Calculated properties

Pca2₁ HfO$_2$ with 6.25% Nb on cation sites and 3.12% N on anion sites, stress-free, one quasi-random Hf30Nb2O62N2 cell / r²SCAN (remark: not checked against measurements) / a lattice parameter: 5.249 Å / b-axis length: 5.021 Å / lattice parameter c: 5.058 Å
reaction MoCp(CO)2(NO)(g) → Mo(s) + 3/2 C2H2(g) + HCN(g) + 3 CO(g) + 1/2 H2(g) / RPBE//rev-vdW-DF2 (remark: this method missed its lab check, putting depositions too far uphill) / reaction energy from total electronic energies: 5.67 eV / free energy of reaction, ΔG$_r$, at 200 °C and a partial pressure of 1 bar for each gas: 1.53 eV / free energy of reaction, ΔG$_r$, at 300 °C and a partial pressure of 1 bar for each gas: 0.77 eV / free energy of reaction, ΔG$_r$, at 400 °C and a partial pressure of 1 bar for each gas: 0.01 eV
F occupying the oxygen site in amorphous 2:1:1 In-Ga-Zn oxide, at an O site originally bonded to Ga at 1.86 Å, Ga at 1.88 Å, Zn at 2.10 Å, In at 2.14 Å / DD-PBE0 (remark: a learned potential made the glass; not checked against measurements; one site in one model) / O vacancy filling energy relative to ½F$_2$ (q = 0 empty, q = +1 filled, E$_F$ at the CBM, negative if exothermic): -3.86 eV / O vacancy filling energy relative to ½F$_2$ (q = +2 empty, q = +1 filled, E$_F$ at the CBM, negative if exothermic): -4.78 eV
reaction Hf(N(CH3)2)2* → Hf(CH3NCH2)(N(CH3)2)* + H* on Hf/N-terminated HfN(100) / rev-vdW-DF2 (remark: this method missed its lab check; the program warned about an electronic state; the barrier may be too low, as DFT didn't follow the whole path) / reaction barrier measured from the adsorbed reactant: 0.58 eV
the gas-phase dissociative ionization e⁻ + SbH2(OMe) → SbH(OMe)⁺ + H + 2 e⁻ / B2GP-PLYP-D3(BJ)//ωB97X-D3(BJ) (remark: not checked against measurements) / thermodynamic energy threshold E$_{thr}$ at 0 K: 10.28 eV
amorphous indium gallium zinc oxide with an atomic ratio of In:Ga:Zn = 10:1:1, Ga atom (neighbours O at 1.80, 1.87 and 1.90 Å; H at 1.59 Å; nearest metal In at 3.03 Å; 1.59 Å from the defect) at an O vacancy holding one H (charge -1; as H on metal; the missing O was bonded to 2 In and 1 Ga; nearest metals Ga at 2.0 Å, In at 2.7 Å, In at 3.0 Å, In at 3.1 Å and In at 3.4 Å) / r2SCAN ΔSCF (remark: not checked against measurements; a learned potential made the glass; it may ionize in a larger cell; metals trap two of the electrons, and in HSE06 such forms are almost never as stable as charge +1; includes a lasting rearrangement of the glass; without the cell's charged background, about 0.2 eV higher per unit of positive charge) / Ga 2p core-level shift (CLS) from the mean Ga binding energy in the pristine film: 0.15 eV
gas-phase ion-pair formation e⁻ + GaMe(iPr) → GaMe⁺ + iPr⁻ + e⁻ / r2SCAN-D4//ωB97X-D3(BJ) (remark: not checked against measurements) / thermodynamic energy threshold E$_{thr}$ at 0 K: 9.16 eV
CHNH$_2$/CoSi(100) with mixed Co/Si termination / r2SCAN+rVV10//rev-vdW-DF2 (remark: the same calculation in rev-vdW-DF2 missed its lab check; the slab's lower magnetic state isn't used) / reaction energy to form it from the gases CH$_4$, NH$_3$ and H$_2$: 0.71 eV
gaseous As(OMe), name: methoxoarsenic / ωB97M-V without VV10//ωB97X-D3(BJ) / permanent dipole moment (PDM): 1.23 D
amorphous indium gallium zinc oxide with an atomic ratio of In:Ga:Zn = 1:1:4, O atom (of a hydroxyl; neighbours Zn at 2.16 Å (which has 5 O), In at 2.20 Å (6 O), In at 2.26 Å (6 O); H at 0.977 Å; 0.98 Å from the defect) at interstitial H (charge +1; as a hydroxyl; nearest metals Zn at 2.5 Å, Zn at 2.5 Å, In at 2.6 Å, Zn at 2.7 Å and In at 2.7 Å) / r2SCAN with a full core hole (remark: such values missed their lab check; a learned potential made the glass; includes a lasting rearrangement of the glass) / change in oxygen K-edge X-ray absorption onset energy from that of the same atom without the defect: 1.79 eV / E$_{centroid}$(with defect) − E$_{centroid}$(without defect) for the same atom's O K-edge absorption: 1.04 eV
Ir(cod) adsorbed on Si-terminated IrSi(011) (axes b < a < c), cod: 1,5-cyclooctadiene / optB88-vdW//rev-vdW-DF2 (remark: the same calculation in rev-vdW-DF2 missed its lab check) / formation energy relative to Ir(s), CH$_4$(g) and H$_2$(g): 6.12 eV
SiBrI$_3$ on Si-terminated tetragonal MoSi$_2$(112) / rev-vdW-DF2 / ΔZPE of adsorption: 0.01 eV / Bader net charge Q$_{ads}$: -0.05 e / ΔΦ (after minus before adsorption) at one adsorbate per 1.24 nm²: -0.14 eV / highest adsorbate normal-mode frequency (harmonic approximation): 427 cm⁻¹